r²SCAN+rVV10 gives a 4-atom Al cluster on monolayer 1T-HfS2 (lowest heaped or upright form) a smallest Al-Al separation within the cluster of 2.73 Å, a shortest distance to a surface S atom of 2.44 Å, a Bader net charge on the supported cluster (positive = electron-deficient) of 3.63 e, a sum of the Hirshfeld spin moments of the cluster atoms of 0.0 Bohr magnetons and an adhesion energy from a single-point free-cluster reference at the supported geometry (positive if bound) of 3.92 eV.